DFT results

dipolar dissociation (DD) channel e⁻ + NiHI → H⁻ + [NiI]⁺ + e⁻ (gas phase) by CCSD(T)//ωB97X-D3(BJ) (remark: not checked against measurements; a ground state's spin is unsure) => thermochemical threshold at 0 K 10.09 eV
a-InGaZnO (In:Ga:Zn = 3:1:2), O atom (bonded to 1 In and 2 Zn at 1.91 to 2.07 Å), defect-free, quenched sample 5 by r2SCAN with semicore states (remark: such values missed their lab check; a learned potential made the glass) => nuclear quadrupole coupling constant C_Q of ¹⁷O 4.28 MHz
ZrO2 + 3.12 at.% Ni (cation basis), orthorhombic Pbca, antipolar, with 1.56% of O sites empty to balance the dopant charge, stress-free, one quasi-random Zr31NiO63 cell by PBEsol (remark: not checked against measurements) => E − E_Pca2_1 -2.4 meV per formula unit
adsorption system of SO2 on hydroxylated HfO2(-111) (monoclinic phase), 2.3 terminal and 2.3 bridging OH nm^-2, coverage 0.76 per nm², intact by r2SCAN+rVV10 => surface deformation energy 1.18 eV, molecular deformation energy on adsorption 0.34 eV, adsorbate-surface interaction energy relative to the deformed fragments -3.24 eV, nonlocal correlation contribution to the adsorption energy (dispersion) -0.31 eV, ΔE_ZPE on adsorption 0.08 eV, highest-frequency harmonic mode of the adsorbate 1035 1/cm
the aqueous cleavage of the Si-O bond of Si(OPO(OH)2)(OSiH3)2-OSiH3 (a cluster model of SiO2) by water, 3 further explicit waters, in pure water, associative path by ωB97M-V/C-PCM//B3LYP-D4 (remark: this method missed its lab check; in ωB97M-V/SMD it lies below a neighboring minimum, so is no barrier from that side) => Gibbs free energy of TS3 (H transfer) relative to the separated reactants at 25 °C 43.0 kJ mol⁻¹
(CH3)3CN(ads) layer on Mo2N(001) (β phase, Mo/N-term.), 1.08 nm² cell by rev-vdW-DF2 => Φ at 3.7 adsorbates per nm² 2.97 eV, average QTAIM (Bader) charge per adsorbate at 3.7 nm⁻² -0.83 e
gas-phase fragmentation [Ni(PF3)]⁻ → [PF3]⁻ + Ni by ωB97M-V//ωB97X-D3(BJ) (remark: not checked against measurements; unsure, as CCSD(T) disagrees; the double hybrid and the other functionals disagree) => energy of dissociation at 0 K 2.16 eV
amorphous In-Ga-Zn oxide (In:Ga:Zn = 5:1:6), O atom (bonded to 4 Zn; 3.75 Å from the defect) at interstitial H (charge +1; as a hydroxyl; nearest metals Zn at 2.5 Å, In at 2.6 Å, In at 2.7 Å, In at 3.1 Å and Ga at 3.2 Å) by HSE06 on r2SCAN geometries (remark: such values missed their lab check; a learned potential made the glass) => nuclear quadrupole coupling constant C_Q of ¹⁷O -2.98 MHz
bare β-Si3N4(0001), reaction Si2Cl6 → SiCl3* + SiCl3* (dissociative adsorption; SiCl3 = trichlorosilyl), 1.50 nm² cell by RPBE//r2SCAN+rVV10 (remark: r2SCAN+rVV10 missed its lab check on barriers) => intrinsic activation energy (adsorbed state to transition state) 1.53 eV, ΔE‡ relative to separated reactants 0.36 eV
a shorted capacitor of tetragonal (P4mm) PbTiO3 (001) between Pt(001) electrodes, 17 cation planes thick, ending in TiO2, fcc Pt strained to fit the film, abrupt single-domain model by r2SCAN+rVV10 (remark: not checked against measurements) => zero-field out-of-plane polarisation of the structure at the centre of the film 85.7 μC/cm², electric displacement at the centre of the film 84.9 μC/cm², out-of-plane strain at the film center relative to bulk with the same in-plane lattice parameters -0.9 %, average out-of-plane polar cation–anion displacement in the bulk 0.41 Å
CHNH* → CNH* + H* on Al/Ir-terminated IrAl(110) by harmonic transition-state theory on r2SCAN+rVV10//rev-vdW-DF2 (remark: the same calculation in rev-vdW-DF2 missed its lab check on barriers) => 200 °C forward rate constant, log10(k/s⁻¹) 2.3, 300 °C forward rate constant, log10(k/s⁻¹) 4.3, 400 °C forward rate constant, log10(k/s⁻¹) 5.7, log10(k_rev/s⁻¹) at 300 °C, per site at unit coverages -1.1
pre-reactive complex of the abstraction MoO2I2 + SiCl3 → MoO2I + SiCl3I in the gas phase, doublet by r2SCAN-D4//ωB97X-D3(BJ) (remark: not checked against measurements) => enthalpy change from the free reactants at 298 K -15.5 kJ mol⁻¹